Ga2Al3As5 [I-4m2] (at 6 GPa) was studied in r2SCAN, where its volume equals 21 Å³ per atom.

W2GeSiO8 [Cmm2] was studied in LDA (remark: doubtful: it includes the strain energy of another functional's geometry), where its ΔH_f equals -2.3 eV per atom.

Within PBEsol, Co3Cu3Sn2 [R-3m] is found to have a volume of 13 Å³ per atom.

Within PBE, Au7 Fe1 [Im-3m, No. 229] is found to have a ΔH_f of 0.1 eV per atom.